| formula | space group | system | functional | remark | IP [eV] | experimental value |
|---|---|---|---|---|---|---|
| Ge$_{7}$Si$_{25}$ (110) surface | P1, triclinic | top layer GeSi$_{7}$, then 8 Si, from the bulk band edges | DFT (r2SCAN) | - | 4.90 | - |
| low-temperature monoclinic BaBiO3 | P21/c | (001) surface, ending in O over 2 Ba, from the bulk band edges | DFT (r2SCAN) | - | 2.65 | - |
| BaVO$_{2}$(AsO$_{4}$) | P2$_{1}$/c, monoclinic | (011) face, top layer O, then O and BaAs, from the bulk band edges | hybrid DFT (HSE06) | - | 8.28 | - |
| ZnGeAsP (110) surface | Cc, monoclinic | top layer a half layer of As, then Zn, As and Ge, from the bulk band edges | hybrid DFT (HSE06) | - | 4.73 | - |
| CoSb$_{2}$O$_{4}$ (100) surface | P4$_{2}$/m, tetragonal | top layer SbO$_{2}$ (out of Sb$_{2}$O$_{2}$), then Sb, O, O, 2 Co, O, O, Sb, SbO$_{2}$, Sb$_{2}$O$_{2}$ and O, from the bulk band edges | r2SCAN+U | - | 6.49 | - |
| Y$_{2}$Au$_{5}$F$_{21}$ (10$\bar{2}$) surface | P2/c, monoclinic | top layer F, then F and F, from the bulk band edges | DFT (r2SCAN) | - | 9.39 | - |
| tetragonal perovskite PbTiO$_{3}$ (100) surface | - | top layer a half layer of PbO, then TiO$_{2}$, from the bulk band edges | DFT (r2SCAN) | - | 5.18 | PbTiO3 (P4mm): ionisation energy = 6.9 eV (valence band maximum relative to vacuum) |
| Na5Al3F14 | P4/mnc | (101) surface, ending in F over F, F, Na, NaAl, Na, F, F, F, F, F and F, from the bulk band edges | hybrid DFT (HSE06) | - | 10.51 | - |
| SrCaCu(PO$_{4}$)$_{2}$ (010) surface | P$\bar{1}$, triclinic | top layer O (out of SrO), then PO (out of CaPO$_{2}$), O, CaO (out of CaPO$_{2}$), O, Sr (out of SrO) and Cu, from the bulk band edges | DFT (r2SCAN) | - | 8.84 | - |
| Ca$_{2}$NiN$_{2}$ (101) surface | I4/mmm, tetragonal | top layer Ca, then N, from the bulk band edges | hybrid DFT (HSE06) | - | 2.98 | - |
| NiSnTeO$_{6}$ (10$\bar{1}$0) surface | P$\bar{3}$1c, trigonal | top layer NiO$_{2}$ (out of NiTeO$_{4}$), then TeO$_{2}$ (out of NiTeO$_{4}$) and Sn$_{2}$O$_{4}$, from the bulk band edges | r2SCAN+U | - | 7.56 | - |
| RbGd2CuSe4 | Cmcm | (001) surface, ending in RbCuSe over Se, from the bulk band edges | r2SCAN+rVV10 | - | 4.11 | - |
| double perovskite LiLa$_{2}$IrO$_{6}$ (011) surface | - | top layer O, then La, from the bulk band edges | hybrid DFT (HSE06) | - | 4.84 | - |
| orthorhombic BaSi$_{2}$ (100) surface | Pnma, orthorhombic | top layer Ba, then Si, Ba and 3 Si, from the bulk band edges | hybrid DFT (HSE06) | - | 3.58 | - |
| C$_{15}$H$_{12}$CoN$_{6}$O$_{3}$ (100) surface | P$\bar{1}$, triclinic | top layer N (out of CNH$_{2}$), then N, C (out of C$_{3}$NH), C, C, 2 C, H, C$_{2}$NH (out of C$_{3}$NH), C, C, NH, CH$_{2}$ (out of CNH$_{2}$) and H, from the bulk band edges | hybrid DFT (HSE06) | - | 6.10 | - |
| HfTi$_{2}$Ni$_{4}$Sb$_{4}$ (101) surface | I$\bar{4}$2m, tetragonal | top layer a half layer of Sb, then Ni, from the bulk band edges | DFT (r2SCAN) | - | 4.77 | - |
| BiMgVO$_{5}$ (10$\bar{2}$) surface | P2$_{1}$/c, monoclinic | top layer O, then BiO, O, V, Mg and O, from the bulk band edges | hybrid DFT (HSE06) | - | 7.84 | - |
| NaBeAs (0001) surface | P6$_{3}$/mmc, hexagonal | top layer a half layer of Na, then BeAs, from the bulk band edges | DFT (r2SCAN) | - | 1.85 | - |
| Li$_{2}$SnS$_{3}$ (101) surface | C2/c, monoclinic | top layer Li$_{2}$SnS$_{3}$, then Li$_{2}$SnS$_{3}$, from the bulk band edges | DFT (r2SCAN) | - | 6.09 | - |
| Ba$_{2}$HfO$_{4}$ (100) surface | I4/mmm, tetragonal | top layer Ba$_{2}$HfO$_{4}$, then Ba$_{2}$HfO$_{4}$, from the bulk band edges | hybrid DFT (HSE06) | - | 4.88 | - |
| La$_{3}$BeVS$_{7}$ (10$\bar{1}$0) surface | P6$_{3}$, hexagonal | top layer La, then S, S and BeS, from the bulk band edges | DFT (r2SCAN) | - | 2.49 | - |
| Dy$_{4}$B$_{4}$O$_{11}$F$_{2}$ (20$\bar{1}$) surface | C2/c, monoclinic | top layer BOF, then O, from the bulk band edges | hybrid DFT (HSE06) | 4f levels left out | 8.42 | - |
| ordered Ga$_{0.5}$Al$_{0.5}$N (100) surface | Pmc2$_{1}$, orthorhombic | top layer GaN, then AlN, from the bulk band edges | hybrid DFT (HSE06) | - | 6.76 | - |
| Mg4Te3S | Pmn21 | (110) surface, ending in MgS over MgTe, from the bulk band edges | hybrid DFT (HSE06) | - | 6.24 | - |